DFT results

rhombohedral N4Sc5 in No. 166 was studied in rVV10, where its V/N equals 13.2 Å³ per atom.

Within DFT (r2SCAN), chalcopyrite ZnGeP2 in I-42d is found to have a lattice parameter a of 5.444 Å, a unit cell dimension c of 10.72 Å, a density of 4.178 g/cm^3, an avg. NN distance r_NN of 2.339 Å, a smallest first-neighbour distance of zinc of 2.360 Å and a largest Zn–ligand distance in the first coordination shell of 2.360 Å. Experiment gives it a = 5.465, c = 10.771 Å (chalcopyrite) and a density of 4.175 g/cm³ (chalcopyrite).

cubic Nb6PdTa in No. 200 was studied in hybrid DFT (HSE06), where its Poisson's ratio (Hill) equals 0.362, its longitudinal wave speed c_L in a polycrystal equals 5.258 km s⁻¹, its transverse acoustic velocity v_T in polycrystalline form equals 2.445 km s⁻¹ and its θ_D^el equals 314.3 K.

Within DFT (r2SCAN), tetragonal Au4In3Zn in No. 123 is found to have a DOS within ~0.2 eV of E_F of 0.381 states/eV per atom.

Within WC, orthorhombic AsInO4 in No. 63 is found to have a G_Hill of 34.88 GPa, a Hill-averaged Young's modulus of 88.93 GPa, a Poisson's ratio (Hill) of 0.275, a longitudinal wave speed c_L in a polycrystal of 4.587 km s⁻¹ and a transverse acoustic velocity v_T in polycrystalline form of 2.556 km s⁻¹.

Within r²SCAN+D3(BJ)-ATM, CsAuCdSe2 in Cmme is found to have a computed band gap of 2.25 eV.

FeRhCoSi in F-43m was studied in r²SCAN+rVV10 (remark: doubtful: it includes the strain energy of another functional's geometry), where its formation enthalpy equals -0.45 eV/atom.

monoclinic CsF4O2OsRb in No. 8 (+3% (001) biaxial strain) was studied in DFT (r2SCAN), where its V/N equals 18.3 Å³ per atom.